Computed values

Compound & Space group & System & Method & Result \\
\hline
InAl$_3$P$_4$ (indium aluminum phosphide) & #215 & platinum incorporated on the aluminum sublattice, atomically ordered alloy & DFT-HSE06 & distance from the Pt atom to its nearest neighbour, P (charge -2) 2.36 Å; displacement of the Pt atom from the lattice site (charge -2) 0.02 Å \\
GaAl3P4 & P-43m & Pt on Al's site, an ordered alloy & DD-RSH-CAM & distance from the Pt atom to its nearest neighbour, P (charge -1) 2.35 Å; displacement of the Pt atom from the lattice site (charge -1) 0.15 Å; distance from the Pt atom to its nearest neighbour, P (charge -2) 2.35 Å; displacement of the Pt atom from the lattice site (charge -2) 0.01 Å \\